Compound & Symmetry & System & Method & Remark & Result & experiment \\
\hline
CaY2Te3 & - & (010)-oriented film, approximately 9 Å thick, with Sr on the outermost Ca sites & PBEsol & - & calculated band gap Eg 0.00 eV & - \\
tetragonal TaW6Mo & P4/mmm & neutral tungsten-on-molybdenum antisite defect, relative to the pure elements, supercell of 32 atoms & r2SCAN & - & formation enthalpy 0.01 eV & - \\
TiCuAl5 & R3m & neutral Cu-on-Al antisite (site 1 of 5), 28-atom cell & r2SCAN & - & mean radial displacement of the defect's first coordination shell (positive outward) -0.022 Å; greatest distance moved by any host atom 0.062 Å & - \\
trigonal SrZrTeO6 & P312 & tantalum at the zirconium position, 1-in-6 replacement & PBEsol & doubtful: the moment doesn't fit the electron count, so bands are partly filled on this k-mesh & net spin magnetization integrated over the cell 0.547 μB; highest spin moment of any atom 0.049 μB & - \\
AuCu3 & Pmmm & - & HSE06 & doubtful: it includes the strain energy of another functional's geometry & heat of formation -0.04 eV atom⁻¹ & AuCu3 (phase not stated): formation enthalpy = -6.84 kcal/mol (298.15 K) \\
triclinic Ru7SSi8 & P1 & closely spaced impurity pair & r2SCAN & doubtful: a label or description may not fit the structure that was computed & closest separation of the S atom pair 2.919 Å & - \\
orthorhombic HfZrCu6 & Pmm2 & iron at the copper position (site 3 of 4), 1-in-24 replacement & HSE06 & - & substitution energy E_sub 1.75 eV & - \\
orthorhombic Ti4MoIr3 & Fmmm & - & r2SCAN & - & density of states N(E) averaged over approximately EF ± 0.4 eV 0.566 states/eV per atom & - \\
orthorhombic Mg4La2NdAg4 & Immm & - & PBEsol & - & density of states N(E) averaged over approximately EF ± 0.4 eV 1.284 states/eV per atom; electron spin polarization in an energy window around EF 41.26 %; highest spin moment of any atom 3.258 μB & - \\
6R-tantalum(IV) selenide & R3m & gadolinium at the tantalum position (site 2 of 2), 1-in-8 replacement & HSE12s & - & net spin magnetization integrated over the cell 7.978 μB; highest spin moment of any atom 7.099 μB & - \\
In2AlN2As & Imm2 & neutral N-on-As antisite, 30-atom cell, from the pure elements & HSE06 & doubtful: it includes the strain energy of another functional's geometry & formation enthalpy 0.26 eV & - \\
monoclinic Ba8RhPtAg2 & P2/m & neutral vacancy on the silver sublattice, relative to the pure elements, supercell of 24 atoms & MACE-MPA-0 (machine-learned potential) & - & formation enthalpy 0.35 eV & - \\
Pd8Al7Ga & Fd-3m & far pair & HSE06 & doubtful: it includes the strain energy of another functional's geometry & pair binding energy (negative = bound) 0.017 eV & - \\
C14 TaCo2 & P63/mmc & Zn substituting for Co (site 1 of 2), 1 in 24 & r2SCAN & - & substitution energy E_sub 0.17 eV & - \\
rhombohedral MgCd4Se2Te3 & R3m & - & PET-MAD-S 1.6 (machine-learned potential) & - & elastic stiffness c44 11.75 GPa; isotropic Poisson ratio (VRH) 0.345; speed of sound (longitudinal, polycrystalline) 3.355 km s⁻¹; isotropic aggregate VS 1.631 km s⁻¹; elastic Debye temperature θD 171.3 K & - \\
InGa2TeSe2 & P3m1 & Bi substituting for Te (site 2 of 2), 1 in 8 & r²SCAN+D3(BJ) & - & substitution energy E_sub 1.58 eV & - \\
rhombohedral palladium monoselenide & R3m & (11-20) slab, slab thickness = 10.6 Å & r2SCAN & - & electron work function 5.33 eV & - \\
rhombohedral Cs4BeAs2 & R-3m & - & PBE0+SOC & - & atomic volume 43.6 Å³ per atom & - \\
cubic Sr2CaRuO6 & Fm-3m & - & LDA & not the ground state & density of states N(E) averaged over approximately EF ± 0.4 eV 0.535 states/eV per atom; highest spin moment of any atom 0.000 μB & - \\
tetragonal Nb8Au & I4/mmm & (100) slab, slab thickness = 19.3 Å & r2SCAN & - & surface formation energy 2.91 J/m² & - \\
trigonal Ca6Sb5P & P31m & - & r2SCAN & - & heat of formation -1.10 eV atom⁻¹ & - \\
LaZnAl & Imm2 & (100) surface, 9.2 Å film & r²SCAN+D4 & - & density of states N(E) averaged over approximately EF ± 0.2 eV 0.639 states/eV per atom & - \\
CsGeO6I & P312 & neutral F interstitial, 27-atom cell & BLYP & - & net spin magnetization integrated over the cell 1 μB; highest spin moment of any atom 0.475 μB & - \\
tetragonal GaAl2BN4 & I-4 & (100) slab, slab thickness = 10.6 Å & HSE06 & doubtful: a missing or small moment may come from starting with too little spin, or none & E_vac − E_VBM 6.19 eV & - \\